Within r2SCAN+rVV10, the reaction [C2H5O]* + Hf(NMe2)4 → NMe2* + [C2H5O]Hf(NMe2)3 (Hf(NMe2)4 = tetrakis(dimethylamido)hafnium) at a full inhibitor layer of ethanol (bound by EtOH + OH* → C2H5O* + H2O; 5.4 per nm²), less one molecule per cell, on a-Al₂O₃ (7.2 OH/nm²) (1.11 nm² supercell) (remark: not checked against measurements; one patch of a glass that a learned potential made; the slab has a lower form) is found to have a ΔE, separated reactants → adsorbed products of -0.64 eV.
the reaction HMe-amd* → Me-amd* + H* on Si-terminated IrSi(011) (axes b < a < c) (HMe-amd: N,N'-dimethylacetamidine, Me-amd: N,N'-dimethylacetamidinate) was studied in RPBE//rev-vdW-DF2 (remark: not checked against measurements), where its reaction energy E_rxn, non-interacting separate adsorbates equals -0.15 eV.